{"compound": "a free-standing (-111) film of 6 cation layers cut from monoclinic (P21/c) ZrO2", "system": "with 2 H2O taken up on each face, doped with 2 Al for Zr and 1 O vacancy per 44 Å² cell, dopants in the middle layers", "method": "one-shot HSE06 on r2SCAN+rVV10 orbitals and geometries", "remark": "not checked against measurements; sensitive to the arrangement of H; the k-mesh can miss a band edge", "mean ionization potential (IP) of the top and bottom surfaces [eV]": 7.25, "electron affinity χ (two-surface average) [eV]": 1.80, "computed E_gap (counting any surface states) [eV]": 5.46}